Calculated properties

Formula & Space group & Method & Result \\
\hline
monoclinic Hf2CuGe2 & #12 & r²SCAN & bare conduction-electron plasma energy E_p 3.50 eV; smallest principal value of unscreened ħω_p 3.14 eV; energy of the lowest-lying plasmon 17.68 eV; solar absorptance at zero transmittance 48 %; visible light transmission (VLT) through a 10 nm film 24 %; width of the energy range where the principal components of Re ε differ in sign 0.00 eV \\
orthorhombic MoPt2GeSi2 & #26 & r²SCAN & bare conduction-electron plasma energy E_p 3.51 eV; smallest principal value of unscreened ħω_p 2.38 eV; energy of the lowest-lying plasmon 20.64 eV; solar absorptance at zero transmittance 53 %; visible light transmission (VLT) through a 10 nm film 26 %; width of the energy range where the principal components of Re ε differ in sign 0.08 eV \\
Zr6Ru5Ir & Immm & r²SCAN & bare conduction-electron plasma energy E_p 4.34 eV; smallest principal value of unscreened ħω_p 4.21 eV; energy of the lowest-lying plasmon 11.87 eV; solar absorptance at zero transmittance 44 %; visible light transmission (VLT) through a 10 nm film 25 %; width of the energy range where the principal components of Re ε differ in sign 0.00 eV \\
orthorhombic Pd2RhGe & #69 & r²SCAN & bare conduction-electron plasma energy E_p 3.49 eV; smallest principal value of unscreened ħω_p 3.21 eV; energy of the lowest-lying plasmon 23.15 eV; LSPR quality factor −ε′/ε″ (λ = 633 nm) 0.06; solar absorptance at zero transmittance 39 %; visible light transmission (VLT) through a 10 nm film 17 % \\
cubic TiW2Mn & #216 & r²SCAN & bare conduction-electron plasma energy E_p 4.30 eV; energy of the lowest-lying plasmon 23.69 eV; LSPR quality factor −ε′/ε″ (λ = 633 nm) 0.19; solar absorptance at zero transmittance 36 %; visible light transmission (VLT) through a 10 nm film 17 %; average interband dielectric loss factor ε″ over the 800–2500 nm band 58 \\
tetragonal HfNbSn & #129 & r²SCAN & bare conduction-electron plasma energy E_p 4.04 eV; smallest principal value of unscreened ħω_p 2.97 eV; energy of the lowest-lying plasmon 17.05 eV; solar absorptance at zero transmittance 44 %; visible light transmission (VLT) through a 10 nm film 23 %; width of the energy range where the principal components of Re ε differ in sign 0.00 eV \\
cubic Laves phase PuNi2 & Fd-3m & r²SCAN & bare conduction-electron plasma energy E_p 1.63 eV; energy of the lowest-lying plasmon 13.76 eV; LSPR quality factor −ε′/ε″ (λ = 633 nm) 0.19; solar absorptance at zero transmittance 37 %; visible light transmission (VLT) through a 10 nm film 19 %; average interband dielectric loss factor ε″ over the 800–2500 nm band 62 \\
cubic Mn2Am2O7 & #227 & r²SCAN+U & bare conduction-electron plasma energy E_p 1.46 eV; solar absorptance at zero transmittance 73 %; visible light transmission (VLT) through a 10 nm film 73 %; average interband dielectric loss factor ε″ over the 800–2500 nm band 10 \\